First-principles data

According to r2SCAN, ScZr3 (P6_3/mmc, no. 194) has a Sc 3d PDOS at E_F (states/eV/Sc atom) of 0.53 and a Zr 4d PDOS at E_F (states/eV/Zr atom) of 0.65.
At the r2SCAN level, La4PdZn3 (P4/mmm, no. 123) shows a La 5d PDOS at E_F (states/eV/La atom) of 1.27, a La 4f PDOS at E_F (states/eV/La atom) of 0.11, a Pd 4d PDOS at E_F (states/eV/Pd atom) of 0.15 and a Zn 3d PDOS at E_F (states/eV/Zn atom) of 0.021.
At the r2SCAN level, ZnTi3N2 (P63/mmc) shows a Zn 3d PDOS at E_F (states/eV/Zn atom) of 0.017, a Ti 3d PDOS at E_F (states/eV/Ti atom) of 0.67 and a N 2p PDOS at E_F (states/eV/N atom) of 0.038.
According to r2SCAN, MnNb4Ta3 (P4/mmm, no. 123) has a Ta 5d PDOS at E_F (states/eV/Ta atom) of 0.95, a Nb 4d PDOS at E_F (states/eV/Nb atom) of 1.03 and a Mn 3d PDOS at E_F (states/eV/Mn atom) of 1.02.
At the r2SCAN level, La2Ni2Al (Immm) shows a La 5d PDOS at E_F (states/eV/La atom) of 0.78, a La 4f PDOS at E_F (states/eV/La atom) of 0.096, a Ni 3d PDOS at E_F (states/eV/Ni atom) of 0.48 and an Al 3p PDOS at E_F (states/eV/Al atom) of 0.64.
At the r2SCAN level, In2LaRh2 (P4/nmm, no. 129) shows a La 5d PDOS at E_F (states/eV/La atom) of 0.60, a La 4f PDOS at E_F (states/eV/La atom) of 0.075, a Rh 4d PDOS at E_F (states/eV/Rh atom) of 0.38, an In 5s PDOS at E_F (states/eV/In atom) of 0.052 and an In 5p PDOS at E_F (states/eV/In atom) of 0.41.
At the r2SCAN level, Pd3Au4Zn2 (Immm) shows a Pd 4d PDOS at E_F (states/eV/Pd atom) of 0.23, an Au 5d PDOS at E_F (states/eV/Au atom) of 0.095 and a Zn 3d PDOS at E_F (states/eV/Zn atom) of 0.006.
According to r2SCAN, AlPt5Si (P4/mmm, no. 123) has a Pt 5d PDOS at E_F (states/eV/Pt atom) of 0.45, an Al 3p PDOS at E_F (states/eV/Al atom) of 0.11 and a Si 3p PDOS at E_F (states/eV/Si atom) of 0.22.